Calculated properties

Within PBEsol, ScTiCo4 (F-43m) is found to have an electron-phonon resistivity at 300 K of 42.6 micro-ohm cm.
Within PBEsol, Hf3Zr (P-6m2, No. 187) is found to have an electron-phonon resistivity at 300 K of 39.4 micro-ohm cm.